1. V_Si close to the interface between nitrided SiO<sub>2</sub> and the polar faces of 4H-SiC, 6.4 Å into the 4H-SiC from interface 2, the C face, (000-1), of 4H-SiC against nitrided SiO2, at a site bonded to 4 C: TASK (remark: one site in one model; the defect moves or rebonds away from this site; the same calculation in HSE06 missed its lab check) transition level above valence band of 4H-SiC (+2/+1) 1.06 eV, transition level above valence band of 4H-SiC (+1/0) 1.87 eV, transition level above valence band of 4H-SiC (0/-1) 0.92 eV